Computed values

[PBEsol] LaAl2 (Fd-3m), randomly distributed substitutional La on Al sites, concentration 9% on the aluminum sublattice, 5.9 per 100 sites overall (remark: from only two cells): minimum interatomic distance r_min for La-La pairs = 2.88 angstrom, smallest separation between any lanthanum atom and its nearest aluminum neighbour = 2.96 angstrom, minimum interatomic distance r_min for Al-Al pairs = 2.62 angstrom